{"compound": "amorphous InGaZnO4 with a low mass density of 5.53 g cm⁻³", "system": "O atom (neighbours Ga at 1.85 Å (which has 4 O), Ga at 1.86 Å (3 O), In at 2.22 Å (5 O); 3.1 Å from the defect) at an O vacancy (charge +1; the missing O was bonded to 2 In and 1 Ga; nearest metals Ga at 1.8 Å, In at 2.4 Å, In at 3.0 Å, Zn at 3.1 Å and In at 3.4 Å)", "method": "LAK on r2SCAN geometries", "remark": "not checked against measurements; a learned potential made the glass; it may ionize in a larger cell; this form is never the stable one in HSE06", "oxygen-17 isotropic hyperfine coupling (HFC) [MHz]": -81.0, "¹⁷O hyperfine tensor eigenvalue closest to zero [MHz]": -74.1, "¹⁷O HFC tensor principal value of intermediate magnitude [MHz]": -74.4, "¹⁷O HFC tensor principal value of greatest magnitude [MHz]": -94.5}